First-principles data

1. kyanite (Al2SiO5), +1.5% [001] uniaxial strain: r2SCAN longest center-to-vertex distance in the Si coordination polyhedron 1.651 Å, ⟨ε_⊥⟩ -0.342 %
2. Si3Ge3N8 (Pm), +2.25% biaxial strain in the (010) plane: PBEsol longest center-to-vertex distance in the Si coordination polyhedron 1.793 Å, (010) out-of-plane strain -0.923 %